DFT results

r2SCAN + T-matrix and Boltzmann transport predicts that a substitutional Sb impurity at the C site in 4H-SiC [P6$_{3}$mc, hexagonal] (polytype 4H, site C(h), charge state 0, 1 unpaired e⁻, avg. over directions) (remark: this method missed its lab check; leaves out scattering by the defect's spin or reorientation) has a defect concentration at which κ$_{latt}$(300 K) is 10% below its defect-free value of 1.1e+18 cm⁻³ and a defect concentration at which κ$_{latt}$(300 K) is 50% below its defect-free value of 3.6e+19 cm⁻³.